[As(PO4)(OH)2]²⁻ dissolved in water, trigonal pyramidal, singlet, ligand bound by 1 phosphoryl O; ligand, in any protonation state: phosphate
functional: B3LYP-D4/C-PCM with no outer waters
highest harmonic wavenumber: 3090 cm-1

[Zn(C5H7NO4)(H2O)3]⁰(aq), trigonal bipyramidal, singlet, ligand bound by 1 amine N and 1 carboxyl O; ligand, in any protonation state: L-glutamate
functional: B3LYP-D4/C-PCM with no outer waters
highest harmonic wavenumber: 3824 cm-1

monocation [Fe(C2H7NO)(OH)(H2O)2]⁺ in water solution, distorted trigonal bipyramidal, quintet, ligand bound by 1 alcohol OH and 1 amine N, protonated at coordinated alcohol O; ligand, in any protonation state: ethanolamine
functional: B3LYP-D4/C-PCM with no outer waters
highest harmonic wavenumber: 3833 cm-1

aqueous [Au(C2H3O2)(OH)]⁻ ion, linear, singlet, ligand bound by 1 carboxyl O; ligand, in any protonation state: acetate
functional: B3LYP-D4/C-PCM with no outer waters
highest harmonic wavenumber: 3784 cm-1

monocation [Co(NO3)2(H2O)4]⁺ in water solution, octahedral, singlet, ligand bound by 2 O; ligand, in any protonation state: nitrate
functional: B3LYP-D4/C-PCM with no outer waters
highest harmonic wavenumber: 3762 cm-1

aqueous [Sn(HPO4)(OH)(H2O)]⁻, distorted trigonal pyramidal, singlet, ligand bound by 1 phosphoryl O, protonated at phosphoryl O; ligand, in any protonation state: phosphate
functional: B3LYP-D4/C-PCM with no outer waters
highest harmonic wavenumber: 3801 cm-1

[Ce(C2H5O7P2)(OH)(H2O)4]⁰(aq), dodecahedral, singlet, ligand bound by 3 phosphoryl O, protonated at alcohol O and phosphoryl O; ligand, in any protonation state: 1-hydroxyethane-1,1-diphosphonate
functional: B3LYP-D4/C-PCM with no outer waters
highest harmonic wavenumber: 3833 cm-1

monocation [Ba(H2PO4)(H2O)8]⁺ in water solution, capped square antiprismatic, singlet, ligand bound by 1 phosphoryl O, protonated at phosphoryl O ×2; ligand, in any protonation state: phosphate
functional: B3LYP-D4/C-PCM with no outer waters
highest harmonic wavenumber: 3853 cm-1

[Ge(C7H4O3)(OH)4]²⁻ dissolved in water, octahedral, singlet, ligand bound by 1 carboxyl O and 1 phenolic O; ligand, in any protonation state: salicylate
functional: B3LYP-D4/C-PCM with no outer waters
highest harmonic wavenumber: 3811 cm-1

aqueous [Fe(C2O4)(OH)(H2O)3]⁻ ion, octahedral, quintet, ligand bound by 2 carboxyl O; ligand, in any protonation state: oxalate
functional: B3LYP-D4/C-PCM with no outer waters
highest harmonic wavenumber: 3837 cm-1

monocation [Mn(C2H8N2)(OH)(H2O)2]⁺ in water solution, distorted trigonal bipyramidal, sextet, ligand bound by 2 amine N; ligand, in any protonation state: ethylenediamine
functional: B3LYP-D4/C-PCM with no outer waters
highest harmonic wavenumber: 3834 cm-1

monocation [Zr(C2O4)(OH)(H2O)4]⁺ in water solution, pentagonal bipyramidal, singlet, ligand bound by 2 carboxyl O; ligand, in any protonation state: oxalate
functional: B3LYP-D4/C-PCM with no outer waters
highest harmonic wavenumber: 3867 cm-1

[Ce(C3H6NO2)(H2O)7]²⁺ dissolved in water, capped square antiprismatic, doublet, ligand bound by 1 amine N and 1 carboxyl O; ligand, in any protonation state: L-alaninate
functional: B3LYP-D4/C-PCM with no outer waters
highest harmonic wavenumber: 3843 cm-1

aqueous [Zn(H2PO4)3(H2O)3]⁻ ion, octahedral, singlet, ligand bound by 2 phosphoryl O and 1 phosphoryl OH, protonated at coordinated phosphoryl O and phosphoryl O ×5; ligand, in any protonation state: phosphate
functional: B3LYP-D4/C-PCM with no outer waters
highest harmonic wavenumber: 3822 cm-1

[Mn(CH2N5)2(H2O)4]⁰(aq), octahedral, sextet, ligand bound by 2 ring N; ligand, in any protonation state: 5-aminotetrazolate
functional: B3LYP-D4/C-PCM with no outer waters
highest harmonic wavenumber: 3832 cm-1

aqueous [Sb(C2O4)(OH)4]⁻ ion, octahedral, singlet, ligand bound by 2 carboxyl O; ligand, in any protonation state: oxalate
functional: B3LYP-D4/C-PCM with no outer waters
highest harmonic wavenumber: 3764 cm-1

aqueous [HfF4(H2O)4], dodecahedral, singlet
functional: B3LYP-D4/C-PCM with no outer waters
highest harmonic wavenumber: 3831 cm-1

[Ba(C2H4NO2)(OH)(H2O)6]⁰(aq), distorted dodecahedral, singlet, ligand bound by 1 carboxyl O; ligand, in any protonation state: glycinate
functional: B3LYP-D4/C-PCM with no outer waters
highest harmonic wavenumber: 3845 cm-1